GaIn2CuO5 [C2/m]; r²SCAN; net magnetization: 0.00 μ_B/atom
MgScCF [P63mc]; HSE06; calculated band gap Eg: 2.79 eV
RuMg [P321]; r²SCAN; enthalpy of formation: -0.07 eV/atom
Ni2CaSrO4 [I4/mmm]; r²SCAN; calculated band gap Eg: 0.00 eV
Au2Zn2O3 [C2/m]; r²SCAN; enthalpy of formation: -0.93 eV/atom
As2PoSe2 [R-3m]; r²SCAN+D4; enthalpy of formation: -0.02 eV/atom
NbCo2Si [P63/mmc]; r²SCAN; enthalpy of formation: -0.43 eV/atom
InVO3 [Pnma]; r²SCAN+U (remark: the magnetic order is undecided); largest atom-resolved magnetic moment: 1.53 μB; net magnetization: 0.00 T; energetic preference for ferromagnetism over the lowest-lying alternative ordering: -1 meV per magnetic atom